Relaxed structures from a DFT study of these cases:
- a 2-atom Sb cluster on monolayer 1T-PtSe2
- a single Sb adatom on monolayer 1T-PtSe2
- a 3-atom Sb cluster on monolayer 1T-PtSe2
- a 4-atom Sb cluster on monolayer 1T-PtSe2
- a 5-atom Sb cluster on monolayer 1T-PtSe2
- a 6-atom Sb cluster on monolayer 1T-PtSe2

They can include metastable forms and reference structures, such as a clean host or a free molecule. Learned potentials proposed many of the starting structures, and made any amorphous part.

A slab (Pt16SbSe32, net moment 1 μB), relaxed in r2SCAN+rVV10:
49
Lattice="14.7368 0 0 7.3684 12.7624 0 0 0 21.2" pbc="T T F"
Se 3.672 2.12 2.003
Se 7.385 2.137 1.987
Se 11.042 2.139 2.017
Se 14.729 2.13 2.012
Se 5.531 5.332 1.983
Se 9.215 5.301 2.016
Se 12.892 5.316 2.015
Se 16.572 5.312 2.004
Se 11.05 8.502 2.011
Se 14.73 8.505 2.004
Se 18.421 8.511 1.99
Se 7.367 8.552 1.964
Se 9.2 11.694 2.006
Se 12.88 11.693 2.002
Se 16.601 11.691 1.982
Se 20.295 11.678 1.966
Pt 5.525 3.216 3.305
Pt 12.89 3.191 3.343
Pt 16.574 3.189 3.337
Pt 3.686 6.383 3.315
Pt 7.37 6.396 3.299
Pt 11.05 6.377 3.34
Pt 14.736 6.381 3.335
Pt 5.525 9.572 3.318
Pt 9.204 9.57 3.328
Pt 12.89 9.568 3.336
Pt 16.582 9.572 3.319
Pt 14.76 12.747 3.302
Pt 18.436 12.757 3.302
Pt 22.099 12.759 3.327
Pt 9.203 3.185 3.359
Pt 11.03 12.751 3.352
Se 5.588 1.097 4.609
Se 12.89 1.053 4.65
Se 3.688 4.261 4.649
Se 5.53 7.449 4.637
Se 9.198 7.445 4.647
Se 16.586 7.447 4.648
Se 14.743 10.635 4.648
Se 18.427 10.637 4.64
Se 9.203 1.04 4.665
Se 1.831 1.061 4.668
Se 7.347 4.259 4.666
Se 11.049 4.253 4.676
Se 14.738 4.256 4.664
Se 12.895 7.445 4.663
Se 7.36 10.632 4.651
Se 11.046 10.628 4.667
Sb 6.439 1.708 6.904

A slab (Pt16SbSe32, net moment 1 μB), relaxed in r2SCAN+rVV10:
49
Lattice="14.7368 0 0 7.3684 12.7624 0 0 0 21.2" pbc="T T F"
Se 3.685 2.129 2.012
Se 7.364 2.129 2.016
Se 14.741 2.132 2.006
Se 11.044 2.16 1.994
Se 5.516 5.322 2.018
Se 9.232 5.289 1.971
Se 12.886 5.308 1.972
Se 16.588 5.32 2.014
Se 7.375 8.496 1.985
Se 11.053 8.507 1.98
Se 14.723 8.491 1.986
Se 18.419 8.49 1.988
Se 9.212 11.706 1.999
Se 12.895 11.705 2.001
Se 16.584 11.713 2.006
Se 20.262 11.715 1.997
Pt 0.002 0.005 3.331
Pt 3.685 0.001 3.334
Pt 7.367 0.002 3.339
Pt 11.056 0.029 3.349
Pt 1.844 3.193 3.339
Pt 5.524 3.194 3.343
Pt 9.207 3.195 3.337
Pt 12.894 3.2 3.322
Pt 7.377 6.375 3.314
Pt 11.053 6.377 3.304
Pt 14.73 6.375 3.318
Pt 5.548 9.563 3.302
Pt 9.213 9.569 3.312
Pt 12.891 9.567 3.315
Pt 16.556 9.557 3.308
Pt 18.419 6.388 3.354
Se 9.219 7.439 4.634
Se 12.886 7.439 4.64
Se 7.374 10.63 4.645
Se 11.053 10.628 4.646
Se 14.731 10.626 4.649
Se 18.424 10.567 4.608
Se 1.843 1.063 4.663
Se 5.526 1.063 4.666
Se 9.207 1.072 4.673
Se 12.9 1.078 4.662
Se 3.683 4.258 4.674
Se 7.372 4.26 4.66
Se 11.055 4.265 4.651
Se 14.733 4.257 4.655
Se 5.534 7.467 4.672
Se 16.564 7.459 4.666
Sb 18.633 9.688 6.955

A slab (Pt16SbSe32, net moment 3 μB), relaxed in r2SCAN+rVV10:
49
Lattice="14.7368 0 0 7.3684 12.7624 0 0 0 21.2" pbc="T T F"
Se 9.211 5.341 1.943
Se 7.387 8.499 1.944
Se 11.036 8.499 1.945
Se 3.686 2.127 2.004
Se 7.378 2.119 2.02
Se 11.043 2.117 2.02
Se 14.735 2.126 2.004
Se 5.516 5.312 1.99
Se 12.905 5.311 1.99
Se 16.579 5.319 2.004
Se 14.74 8.519 2.018
Se 18.418 8.52 2.019
Se 9.21 11.711 1.99
Se 12.906 11.696 2.018
Se 16.578 11.698 2.021
Se 20.25 11.696 2.019
Pt 7.365 0 3.35
Pt 1.842 3.191 3.327
Pt 5.527 3.193 3.328
Pt 9.211 3.217 3.318
Pt 12.893 3.192 3.328
Pt 3.687 6.381 3.328
Pt 7.373 6.384 3.286
Pt 11.05 6.384 3.287
Pt 14.735 6.381 3.328
Pt 5.548 9.559 3.318
Pt 9.211 9.568 3.288
Pt 12.874 9.56 3.319
Pt 16.578 9.569 3.35
Pt 7.369 12.761 3.328
Pt 11.052 12.761 3.328
Pt 11.054 0 3.352
Se 7.372 4.275 4.637
Se 11.049 4.274 4.637
Se 5.546 7.438 4.637
Se 9.211 7.445 4.611
Se 12.876 7.438 4.637
Se 7.384 10.622 4.637
Se 11.037 10.623 4.637
Se 9.21 1.025 4.718
Se 1.842 1.062 4.652
Se 5.521 1.067 4.662
Se 12.9 1.066 4.662
Se 3.685 4.255 4.652
Se 14.736 4.254 4.652
Se 16.579 7.438 4.662
Se 14.764 10.651 4.711
Se 18.39 10.652 4.715
Sb 16.587 11.712 6.783

A slab (Pt16SbSe32, net moment 1 μB), relaxed in r2SCAN+rVV10:
49
Lattice="14.7368 0 0 7.3684 12.7624 0 0 0 21.2" pbc="T T F"
Se 14.752 2.22 1.911
Se 12.925 5.32 1.927
Se 3.685 2.118 2.01
Se 7.353 2.127 2
Se 11.049 2.121 1.966
Se 5.511 5.328 2.03
Se 9.221 5.317 1.98
Se 16.584 5.322 1.989
Se 7.385 8.503 2.024
Se 11.041 8.517 2.005
Se 14.731 8.523 1.99
Se 18.427 8.515 2.024
Se 9.19 11.674 2.048
Se 12.882 11.702 2.012
Se 16.571 11.697 1.999
Se 20.272 11.681 2.019
Pt 7.362 0.002 3.327
Pt 11.053 0.004 3.313
Pt 14.726 0.043 3.303
Pt 5.52 3.188 3.34
Pt 9.215 3.186 3.303
Pt 12.898 3.203 3.269
Pt 16.573 3.199 3.31
Pt 7.396 6.361 3.336
Pt 11.074 6.369 3.281
Pt 14.732 6.383 3.295
Pt 12.889 9.573 3.329
Pt 16.571 9.576 3.332
Pt 20.26 9.57 3.346
Pt 11.042 12.76 3.346
Pt 18.386 6.38 3.363
Pt 9.216 9.549 3.382
Se 1.817 1.085 4.638
Se 9.213 1.069 4.638
Se 12.894 1.097 4.616
Se 11.068 4.249 4.612
Se 14.721 4.259 4.62
Se 12.896 7.429 4.626
Se 5.524 1.063 4.662
Se 3.668 4.245 4.668
Se 7.384 4.236 4.654
Se 5.606 7.444 4.695
Se 9.23 7.401 4.677
Se 16.549 7.448 4.661
Se 11.059 10.633 4.678
Se 14.731 10.638 4.654
Se 18.412 10.648 4.661
Se 7.361 10.557 4.762
Sb 6.66 8.748 6.679

A slab (Pt16SbSe32, net moment 2.5 μB), relaxed in PBEsol:
49
Lattice="14.8016 0 0 7.4008 12.8186 0 0 0 21.2933" pbc="T T F"
Se 3.701 2.134 2.048
Se 14.799 2.135 2.049
Se 5.544 5.337 2.035
Se 12.958 5.337 2.04
Se 16.651 5.343 2.047
Se 9.254 5.38 1.988
Se 7.437 8.529 1.99
Se 11.066 8.527 1.995
Se 9.251 11.758 2.042
Se 16.653 11.752 2.038
Se 7.415 2.139 2.057
Se 11.087 2.137 2.061
Se 14.79 8.557 2.062
Se 18.512 8.557 2.057
Se 12.956 11.735 2.063
Se 20.346 11.738 2.062
Pt 7.398 0.004 3.345
Pt 11.103 0.002 3.349
Pt 1.85 3.204 3.341
Pt 5.552 3.208 3.34
Pt 9.251 3.239 3.335
Pt 12.949 3.207 3.344
Pt 3.704 6.409 3.34
Pt 7.407 6.413 3.308
Pt 11.096 6.411 3.314
Pt 14.798 6.409 3.344
Pt 5.581 9.596 3.337
Pt 9.25 9.609 3.317
Pt 12.918 9.595 3.343
Pt 16.653 9.61 3.343
Pt 7.401 12.816 3.345
Pt 11.1 12.816 3.345
Se 1.85 1.069 4.638
Se 5.551 1.071 4.637
Se 12.952 1.069 4.64
Se 3.701 4.273 4.635
Se 7.403 4.293 4.624
Se 11.098 4.291 4.627
Se 14.802 4.272 4.637
Se 5.57 7.468 4.624
Se 9.249 7.476 4.613
Se 12.933 7.467 4.631
Se 16.653 7.476 4.636
Se 7.415 10.67 4.63
Se 11.084 10.672 4.632
Se 9.249 1.003 4.7
Se 14.872 10.722 4.702
Se 18.442 10.714 4.7
Sb 16.627 11.727 6.644

A slab (Pt16SbSe32, net moment 2.5 μB), relaxed in rev-vdW-DF2:
49
Lattice="14.8747 0 0 7.4374 12.8819 0 0 0 21.3984" pbc="T T F"
Se 3.721 2.146 2.034
Se 14.872 2.146 2.034
Se 5.568 5.362 2.016
Se 9.296 5.408 1.955
Se 13.025 5.362 2.016
Se 16.734 5.37 2.034
Se 7.471 8.568 1.955
Se 11.123 8.569 1.955
Se 9.297 11.82 2.015
Se 7.453 2.14 2.052
Se 11.14 2.14 2.052
Se 14.873 8.605 2.052
Se 18.595 8.605 2.052
Se 13.029 11.799 2.052
Se 16.734 11.808 2.055
Se 20.439 11.799 2.052
Pt 9.297 3.259 3.349
Pt 7.443 6.444 3.313
Pt 11.15 6.445 3.312
Pt 5.611 9.642 3.349
Pt 12.982 9.642 3.349
Pt 9.297 9.654 3.311
Pt 7.434 0.002 3.383
Pt 11.159 0.002 3.383
Pt 1.859 3.221 3.358
Pt 5.58 3.223 3.358
Pt 13.013 3.223 3.358
Pt 3.722 6.442 3.359
Pt 14.872 6.442 3.359
Pt 16.734 9.658 3.384
Pt 7.438 12.879 3.358
Pt 11.155 12.879 3.358
Se 9.297 7.515 4.641
Se 1.859 1.072 4.682
Se 5.571 1.077 4.693
Se 13.023 1.078 4.693
Se 3.72 4.295 4.683
Se 7.443 4.319 4.666
Se 11.151 4.319 4.666
Se 14.873 4.295 4.683
Se 5.603 7.507 4.666
Se 12.991 7.506 4.666
Se 16.734 7.506 4.694
Se 7.457 10.718 4.665
Se 11.136 10.718 4.666
Se 9.297 1.007 4.779
Se 14.93 10.767 4.776
Se 18.538 10.767 4.778
Sb 16.733 11.812 6.74

A slab (Pt16Sb2Se32), relaxed in r2SCAN+rVV10:
50
Lattice="14.7368 0 0 7.3684 12.7624 0 0 0 21.2" pbc="T T F"
Se 11.029 8.634 1.903
Se 9.307 11.615 1.902
Se 12.89 11.697 1.941
Se 3.685 2.136 1.985
Se 7.382 2.144 2.014
Se 14.713 2.139 2.013
Se 5.523 5.316 2.011
Se 9.215 5.292 2.034
Se 12.896 5.291 2.014
Se 16.582 5.32 2.003
Se 7.36 8.506 2.004
Se 14.745 8.505 1.984
Se 18.419 8.507 2.011
Se 16.6 11.704 2.013
Se 20.243 11.716 2.037
Se 11.063 2.13 2.052
Pt 1.844 3.188 3.322
Pt 5.524 3.19 3.335
Pt 3.684 6.381 3.336
Pt 7.369 6.384 3.335
Pt 11.055 6.415 3.269
Pt 14.737 6.385 3.323
Pt 5.528 9.572 3.337
Pt 9.206 9.569 3.32
Pt 12.886 9.582 3.282
Pt 16.578 9.571 3.333
Pt 7.397 12.747 3.273
Pt 14.7 12.742 3.308
Pt 11.056 12.75 3.282
Pt 9.212 3.197 3.384
Pt 12.905 3.196 3.383
Pt 18.429 12.759 3.387
Se 1.847 1.034 4.605
Se 5.503 1.048 4.641
Se 9.158 1.033 4.63
Se 9.23 7.45 4.637
Se 12.87 7.465 4.604
Se 7.384 10.648 4.638
Se 11.057 10.638 4.62
Se 14.714 10.624 4.64
Se 12.879 1.076 4.74
Se 3.684 4.249 4.655
Se 11.054 4.228 4.741
Se 7.358 4.264 4.68
Se 14.758 4.268 4.669
Se 5.531 7.447 4.659
Se 16.575 7.449 4.656
Se 18.422 10.62 4.684
Sb 11.597 2.457 6.902
Sb 9.297 1.175 7.242

A slab (Pt16Sb2Se32), relaxed in r2SCAN+rVV10:
50
Lattice="14.7368 0 0 7.3684 12.7624 0 0 0 21.2" pbc="T T F"
Se 3.684 2.131 1.954
Se 7.358 2.119 1.97
Se 11.049 2.138 2.016
Se 14.743 2.107 1.975
Se 5.529 5.324 1.987
Se 9.222 5.322 2.033
Se 12.896 5.317 2.018
Se 16.585 5.32 1.979
Se 7.366 8.507 2.019
Se 11.052 8.491 2.026
Se 14.727 8.501 2.011
Se 18.421 8.514 2.003
Se 9.198 11.718 1.974
Se 12.892 11.726 1.959
Se 16.582 11.696 1.999
Se 20.255 11.694 2.008
Pt 3.681 0.008 3.295
Pt 7.364 0.002 3.307
Pt 11.048 0.002 3.335
Pt 1.841 3.189 3.299
Pt 5.523 3.189 3.299
Pt 9.192 3.188 3.335
Pt 12.914 3.185 3.331
Pt 3.685 6.38 3.318
Pt 7.353 6.372 3.348
Pt 14.748 6.37 3.337
Pt 9.21 9.598 3.328
Pt 12.888 9.589 3.317
Pt 16.575 9.572 3.331
Pt 20.258 9.573 3.342
Pt 7.365 12.759 3.325
Pt 11.073 6.368 3.375
Se 1.849 1.069 4.631
Se 5.518 1.067 4.624
Se 3.682 4.246 4.628
Se 14.728 10.646 4.643
Se 11.052 10.669 4.64
Se 9.195 1.06 4.653
Se 12.902 1.059 4.656
Se 7.338 4.237 4.66
Se 11.083 4.217 4.689
Se 14.76 4.238 4.655
Se 5.513 7.441 4.665
Se 9.22 7.448 4.658
Se 12.931 7.445 4.697
Se 16.588 7.439 4.654
Se 7.367 10.646 4.663
Se 18.414 10.638 4.66
Sb 11.839 5.82 7.141
Sb 9.594 7.046 7.433

A slab (Pt16Sb2Se32), relaxed in r2SCAN+rVV10:
50
Lattice="14.7368 0 0 7.3684 12.7624 0 0 0 21.2" pbc="T T F"
Se 14.743 2.174 1.914
Se 12.938 5.3 1.915
Se 16.562 5.308 1.935
Se 3.698 2.119 1.988
Se 7.365 2.124 2.006
Se 11.043 2.12 1.979
Se 5.551 5.325 2.021
Se 9.185 5.337 2.028
Se 11.029 8.521 2.026
Se 14.738 8.525 1.99
Se 18.44 8.527 2.022
Se 9.21 11.672 2.025
Se 12.896 11.699 2.01
Se 16.575 11.696 2.007
Se 20.266 11.665 2.03
Se 7.371 8.511 2.068
Pt 3.684 0.002 3.331
Pt 7.368 0 3.335
Pt 11.053 0.003 3.323
Pt 14.736 0.019 3.293
Pt 5.527 3.188 3.334
Pt 9.214 3.189 3.321
Pt 12.901 3.193 3.272
Pt 16.575 3.192 3.28
Pt 11.069 6.37 3.293
Pt 14.736 6.377 3.281
Pt 18.388 6.362 3.302
Pt 12.895 9.571 3.332
Pt 16.578 9.574 3.336
Pt 7.379 6.376 3.394
Pt 9.218 9.577 3.392
Pt 20.264 9.583 3.397
Se 1.828 1.083 4.623
Se 9.218 1.068 4.648
Se 12.904 1.085 4.621
Se 3.66 4.244 4.635
Se 11.076 4.251 4.621
Se 14.734 4.252 4.596
Se 5.475 7.414 4.642
Se 12.903 7.422 4.624
Se 16.558 7.429 4.637
Se 5.523 1.066 4.656
Se 7.377 4.23 4.679
Se 9.224 7.438 4.724
Se 11.072 10.648 4.68
Se 14.737 10.632 4.658
Se 7.37 10.654 4.725
Se 18.404 10.654 4.683
Sb 7.916 8.82 7.008
Sb 5.668 7.54 7.324

A slab (Pt16Sb2Se32), relaxed in r2SCAN+rVV10:
50
Lattice="14.7368 0 0 7.3684 12.7624 0 0 0 21.2" pbc="T T F"
Se 18.422 8.527 1.933
Se 16.619 11.669 1.907
Se 20.224 11.668 1.91
Se 7.336 2.143 2.03
Se 11.053 2.139 1.976
Se 14.77 2.14 2.031
Se 5.532 5.289 2.026
Se 9.211 5.323 2.007
Se 12.894 5.323 2.006
Se 16.573 5.292 2.024
Se 7.383 8.498 1.989
Se 11.052 8.507 2.01
Se 14.722 8.5 1.988
Se 9.234 11.713 2.027
Se 12.869 11.714 2.026
Se 3.686 2.123 2.074
Pt 9.214 3.189 3.321
Pt 12.892 3.189 3.322
Pt 7.371 6.381 3.336
Pt 11.053 6.381 3.335
Pt 14.734 6.382 3.335
Pt 18.42 6.419 3.303
Pt 9.209 9.571 3.332
Pt 12.895 9.572 3.33
Pt 16.582 9.575 3.276
Pt 20.26 9.575 3.278
Pt 14.754 12.755 3.288
Pt 18.421 12.756 3.267
Pt 22.087 12.753 3.291
Pt 5.536 3.181 3.403
Pt 16.57 3.186 3.399
Pt 11.052 12.753 3.397
Se 9.225 1.043 4.617
Se 12.88 1.044 4.619
Se 11.053 4.245 4.647
Se 3.685 4.315 4.649
Se 5.522 7.472 4.636
Se 16.582 7.473 4.635
Se 7.343 10.638 4.622
Se 14.762 10.64 4.618
Se 18.421 10.64 4.592
Se 5.543 1.05 4.729
Se 1.826 1.056 4.727
Se 7.396 4.259 4.683
Se 14.711 4.26 4.681
Se 9.207 7.446 4.658
Se 12.898 7.447 4.657
Se 11.053 10.611 4.681
Sb 3.659 1.494 7.006
Sb 3.618 4.081 7.328

A slab (Pt16Sb2Se32), relaxed in r2SCAN+rVV10:
50
Lattice="14.7368 0 0 7.3684 12.7624 0 0 0 21.2" pbc="T T F"
Se 12.901 5.36 1.922
Se 11.097 8.487 1.908
Se 14.72 8.495 1.934
Se 3.684 2.13 2.01
Se 7.364 2.126 2.004
Se 11.063 2.098 2.031
Se 14.736 2.106 2.03
Se 5.521 5.316 2.009
Se 9.201 5.312 1.977
Se 16.595 5.313 1.995
Se 7.335 8.521 2.025
Se 18.453 8.52 2.031
Se 9.185 11.716 2.02
Se 12.893 11.716 1.984
Se 16.592 11.714 2.015
Se 20.27 11.694 2.069
Pt 3.683 0 3.328
Pt 7.364 0.002 3.331
Pt 1.844 3.194 3.336
Pt 5.526 3.191 3.335
Pt 9.212 3.193 3.321
Pt 12.896 3.216 3.301
Pt 3.687 6.382 3.341
Pt 7.372 6.378 3.322
Pt 11.057 6.385 3.272
Pt 14.733 6.383 3.285
Pt 9.219 9.563 3.283
Pt 12.893 9.568 3.275
Pt 16.544 9.556 3.3
Pt 0.009 0.005 3.392
Pt 11.047 0.003 3.388
Pt 5.549 9.569 3.406
Se 7.378 4.256 4.648
Se 11.059 4.278 4.626
Se 14.726 4.275 4.632
Se 9.233 7.446 4.616
Se 12.89 7.446 4.596
Se 16.554 7.44 4.638
Se 11.057 10.611 4.613
Se 14.712 10.621 4.633
Se 18.367 10.606 4.649
Se 1.862 1.075 4.68
Se 5.525 1.059 4.654
Se 9.193 1.08 4.675
Se 12.887 1.067 4.721
Se 3.684 4.257 4.661
Se 5.539 7.419 4.687
Se 7.407 10.629 4.722
Sb 20.712 12.163 7.039
Sb 18.396 10.996 7.312

A slab (Pt16Sb2Se32), relaxed in r2SCAN+rVV10:
50
Lattice="14.7368 0 0 7.3684 12.7624 0 0 0 21.2" pbc="T T F"
Se 3.69 2.121 1.982
Se 7.369 2.131 1.972
Se 11.047 2.124 1.977
Se 14.741 2.136 2.009
Se 5.522 5.324 1.997
Se 9.211 5.325 1.993
Se 12.901 5.325 2.024
Se 16.57 5.322 2.036
Se 7.368 8.511 2.002
Se 11.057 8.502 2.008
Se 14.74 8.486 2.028
Se 18.42 8.503 2.014
Se 9.209 11.696 1.996
Se 12.895 11.705 1.976
Se 16.579 11.71 1.972
Se 20.267 11.695 1.995
Pt 0.001 0 3.324
Pt 7.369 0.004 3.3
Pt 11.05 0.001 3.309
Pt 1.854 3.186 3.334
Pt 5.527 3.191 3.308
Pt 9.21 3.192 3.307
Pt 12.883 3.186 3.326
Pt 3.694 6.378 3.348
Pt 7.368 6.382 3.323
Pt 11.049 6.38 3.341
Pt 5.529 9.574 3.331
Pt 9.211 9.572 3.327
Pt 12.897 9.576 3.322
Pt 16.581 9.588 3.323
Pt 11.056 12.761 3.311
Pt 14.728 6.373 3.38
Se 1.85 1.055 4.649
Se 5.532 1.064 4.63
Se 9.207 1.065 4.628
Se 12.887 1.058 4.644
Se 7.369 4.248 4.638
Se 11.057 10.641 4.643
Se 18.422 10.647 4.648
Se 14.737 10.655 4.642
Se 3.706 4.241 4.661
Se 11.037 4.243 4.655
Se 14.718 4.214 4.677
Se 5.537 7.447 4.662
Se 9.204 7.445 4.655
Se 12.873 7.458 4.684
Se 16.584 7.458 4.665
Se 7.371 10.639 4.651
Sb 14.064 5.676 7.384
Sb 16.315 6.807 7.63

A slab (Pt16Sb2Se32), relaxed in r2SCAN+rVV10:
50
Lattice="14.7368 0 0 7.3684 12.7624 0 0 0 21.2" pbc="T T F"
Se 3.683 2.132 1.997
Se 7.373 2.122 2.008
Se 11.054 2.112 2.029
Se 14.733 2.125 2.013
Se 5.523 5.316 1.994
Se 9.211 5.325 1.979
Se 12.896 5.319 1.986
Se 16.582 5.314 1.998
Se 7.376 8.505 1.979
Se 11.056 8.51 1.975
Se 14.738 8.507 1.988
Se 18.419 8.516 2.008
Se 9.212 11.699 1.986
Se 12.894 11.701 1.987
Se 16.585 11.702 2.025
Se 20.25 11.707 2.029
Pt 3.684 0 3.315
Pt 1.844 3.192 3.332
Pt 5.527 3.191 3.326
Pt 9.211 3.198 3.326
Pt 12.896 3.203 3.336
Pt 3.685 6.381 3.325
Pt 7.37 6.382 3.309
Pt 11.053 6.385 3.305
Pt 14.736 6.381 3.315
Pt 5.534 9.569 3.326
Pt 9.214 9.571 3.305
Pt 12.896 9.573 3.31
Pt 16.573 9.569 3.337
Pt 7.38 12.757 3.336
Pt 14.731 12.759 3.336
Pt 18.412 12.758 3.375
Se 5.517 1.062 4.65
Se 7.368 4.263 4.645
Se 5.534 7.44 4.645
Se 9.213 7.446 4.632
Se 12.892 7.446 4.636
Se 11.053 10.633 4.635
Se 1.853 1.062 4.654
Se 9.181 1.073 4.68
Se 12.903 1.068 4.661
Se 3.687 4.256 4.651
Se 11.05 4.275 4.65
Se 14.741 4.265 4.655
Se 16.574 7.437 4.65
Se 7.386 10.623 4.65
Se 14.721 10.627 4.658
Se 18.415 10.605 4.68
Sb 17.583 12.271 7.412
Sb 12.385 0.774 7.675

A slab (Pt16Sb2Se32), relaxed in r2SCAN+rVV10:
50
Lattice="14.7368 0 0 7.3684 12.7624 0 0 0 21.2" pbc="T T F"
Se 3.683 2.129 2.002
Se 7.372 2.124 1.995
Se 11.053 2.127 1.996
Se 14.735 2.126 1.997
Se 5.52 5.32 2.006
Se 9.212 5.315 1.996
Se 12.893 5.316 1.996
Se 16.584 5.32 2.007
Se 7.368 8.508 1.997
Se 11.052 8.508 1.997
Se 14.736 8.507 1.998
Se 18.421 8.5 2.004
Se 9.21 11.7 1.998
Se 12.893 11.699 1.999
Se 16.578 11.703 1.994
Se 20.262 11.702 1.994
Pt -0.001 0 3.325
Pt 3.684 0 3.326
Pt 7.368 0 3.325
Pt 11.052 0 3.322
Pt 5.53 3.189 3.325
Pt 9.211 3.19 3.325
Pt 12.895 3.191 3.325
Pt 16.576 3.19 3.328
Pt 3.684 6.382 3.344
Pt 7.37 6.381 3.324
Pt 11.053 6.381 3.324
Pt 14.735 6.381 3.326
Pt 5.527 9.573 3.322
Pt 9.211 9.572 3.324
Pt 12.894 9.572 3.325
Pt 16.578 9.574 3.321
Se 7.368 10.636 4.65
Se 18.421 10.637 4.649
Se 1.841 1.062 4.654
Se 5.528 1.063 4.653
Se 9.212 1.063 4.652
Se 12.894 1.063 4.651
Se 3.686 4.244 4.658
Se 7.371 4.254 4.653
Se 11.053 4.254 4.651
Se 14.734 4.254 4.656
Se 9.212 7.445 4.65
Se 12.894 7.445 4.651
Se 5.538 7.451 4.656
Se 16.569 7.452 4.656
Se 11.053 10.635 4.652
Se 14.738 10.636 4.65
Sb 3.627 6.087 7.641
Sb 3.462 4.856 9.797

A slab (Pt16Sb2Se32), relaxed in r2SCAN+rVV10:
50
Lattice="14.7368 0 0 7.3684 12.7624 0 0 0 21.2" pbc="T T F"
Se 3.693 2.123 1.983
Se 7.364 2.124 1.984
Se 11.059 2.128 2.001
Se 14.731 2.131 2.006
Se 5.526 5.322 1.999
Se 9.216 5.324 2.005
Se 12.892 5.32 2.019
Se 16.573 5.322 2.007
Se 7.367 8.509 2.004
Se 11.05 8.499 2.005
Se 14.74 8.502 2.002
Se 18.422 8.508 2.004
Se 9.207 11.697 1.997
Se 12.896 11.704 1.983
Se 16.583 11.696 1.996
Se 20.264 11.698 2.003
Pt 0 0.001 3.327
Pt 3.686 0 3.314
Pt 7.369 0 3.314
Pt 11.053 0 3.326
Pt 1.848 3.187 3.317
Pt 5.527 3.19 3.316
Pt 9.209 3.189 3.315
Pt 12.891 3.19 3.34
Pt 3.683 6.381 3.329
Pt 7.368 6.382 3.328
Pt 11.052 6.381 3.345
Pt 14.735 6.384 3.341
Pt 5.526 9.572 3.33
Pt 9.21 9.571 3.327
Pt 12.895 9.574 3.314
Pt 16.579 9.571 3.327
Se 1.848 1.062 4.645
Se 5.527 1.063 4.637
Se 9.206 1.064 4.643
Se 3.688 4.249 4.646
Se 7.368 4.249 4.644
Se 11.056 10.638 4.643
Se 14.733 10.639 4.643
Se 12.893 1.059 4.658
Se 11.034 4.242 4.66
Se 14.746 4.248 4.658
Se 5.526 7.443 4.655
Se 9.205 7.448 4.66
Se 16.581 7.447 4.66
Se 12.895 7.466 4.661
Se 7.37 10.637 4.653
Se 18.419 10.637 4.653
Sb 13.282 5.107 7.563
Sb 14.735 4.259 9.4

A slab (Pt16Sb2Se32), relaxed in r2SCAN+rVV10:
50
Lattice="14.7368 0 0 7.3684 12.7624 0 0 0 21.2" pbc="T T F"
Se 3.686 2.124 1.998
Se 7.367 2.126 2.003
Se 11.049 2.125 1.998
Se 14.736 2.138 1.984
Se 5.532 5.319 2.002
Se 9.205 5.317 2
Se 12.904 5.311 1.984
Se 16.574 5.315 1.986
Se 7.371 8.509 2.012
Se 11.046 8.514 2.005
Se 14.735 8.511 1.998
Se 18.425 8.512 2
Se 9.213 11.689 2.005
Se 12.895 11.699 2.004
Se 16.577 11.7 2.002
Se 20.259 11.697 1.997
Pt 3.684 -0.001 3.329
Pt 7.368 0 3.33
Pt 11.052 -0.001 3.327
Pt 14.736 0.005 3.313
Pt 1.842 3.192 3.318
Pt 5.526 3.191 3.328
Pt 9.209 3.191 3.328
Pt 12.895 3.19 3.318
Pt 7.37 6.381 3.337
Pt 11.057 6.377 3.314
Pt 14.738 6.38 3.318
Pt 18.419 6.38 3.317
Pt 5.527 9.574 3.334
Pt 9.209 9.571 3.346
Pt 12.894 9.572 3.33
Pt 16.579 9.571 3.325
Se 1.838 1.067 4.646
Se 12.898 1.066 4.646
Se 3.681 4.255 4.649
Se 11.057 4.255 4.647
Se 14.737 4.254 4.644
Se 12.896 7.439 4.646
Se 16.578 7.442 4.648
Se 5.525 1.065 4.655
Se 9.212 1.064 4.655
Se 7.368 4.252 4.659
Se 5.518 7.443 4.655
Se 9.226 7.431 4.659
Se 11.056 10.638 4.663
Se 14.738 10.633 4.655
Se 18.419 10.636 4.657
Se 7.364 10.655 4.657
Sb 7.408 8.414 7.591
Sb 5.973 7.174 9.205

A slab (Pt16Sb2Se32), relaxed in r2SCAN+rVV10:
50
Lattice="14.7368 0 0 7.3684 12.7624 0 0 0 21.2" pbc="T T F"
Se 3.685 2.129 1.996
Se 7.369 2.128 1.997
Se 11.053 2.127 2
Se 14.736 2.127 1.998
Se 5.527 5.317 1.998
Se 9.206 5.316 1.996
Se 12.894 5.321 2.002
Se 16.584 5.315 1.994
Se 7.368 8.509 1.999
Se 11.055 8.51 2.006
Se 14.734 8.511 2.006
Se 18.422 8.509 2
Se 9.21 11.698 2
Se 12.895 11.694 2.003
Se 16.58 11.698 2.001
Se 20.262 11.699 2.001
Pt 0 0 3.325
Pt 3.684 0 3.323
Pt 7.369 0 3.324
Pt 11.053 0 3.327
Pt 1.843 3.19 3.323
Pt 5.527 3.19 3.324
Pt 9.21 3.191 3.324
Pt 12.895 3.192 3.325
Pt 3.685 6.381 3.324
Pt 7.368 6.381 3.324
Pt 11.047 6.38 3.326
Pt 14.742 6.38 3.324
Pt 5.526 9.572 3.326
Pt 9.209 9.572 3.327
Pt 12.895 9.573 3.336
Pt 16.58 9.572 3.328
Se 1.842 1.063 4.648
Se 5.526 1.064 4.649
Se 3.684 4.254 4.648
Se 7.368 4.254 4.65
Se 14.739 4.253 4.649
Se 9.21 1.064 4.651
Se 12.895 1.065 4.651
Se 11.051 4.253 4.651
Se 5.526 7.444 4.651
Se 9.206 7.444 4.654
Se 12.895 7.438 4.652
Se 16.582 7.443 4.653
Se 7.367 10.636 4.651
Se 11.047 10.639 4.655
Se 14.742 10.639 4.656
Se 18.422 10.635 4.653
Sb 12.88 8.982 7.673
Sb 12.869 7.24 9.45
